DFT results

| crystal | symmetry | system | functional | SOC-corrected G₀W₀ bandgap (HSE06 starting point) [eV] | exchange splitting of the conduction band minimum from G0W0 on top of HSE06 including spin-orbit coupling [eV] | E(lowest empty d) − E_CBM (G₀W₀/HSE06 + SOC) [eV] |
|---|---|---|---|---|---|---|
| Mg4VO5 | R-3m | start: HSE06 | spin-polarised G0W0 from HSE06 (with PBEsol+U's spin-orbit coupling added) | 4.03 | 0.00 | 1.15 |
| O4 Pt1 V1 | #65 | start: HSE06 | spin-polarised G0W0 from HSE06 (with r²SCAN+U's spin-orbit coupling added) | 1.44 | 0.00 | 0.00 |